compound & symmetry & system & theory & result \\
\hline
Pt2Ni9Ge & I4/mmm & I4/mmm configuration, 67% heteroatomic pairs & PBEsol & density of states within about 0.4 eV of the Fermi level 1.421 states/eV per atom; spin polarisation near the Fermi level -31.32 %; shear modulus (Hill average) 91.38 GPa; Young's modulus (Hill average) 242.2 GPa; highest zone-centre vibration of the computed cell 294.0 cm⁻¹; largest spin moment on one atom 0.487 μB \\
YMn3Ga9 & C2/m & ε = +3% along [001], all other strain components zero & r2SCAN & density of states within about 0.4 eV of the Fermi level 0.441 states/eV per atom; spin polarisation near the Fermi level -26.24 %; largest spin moment on one atom 3.383 μB \\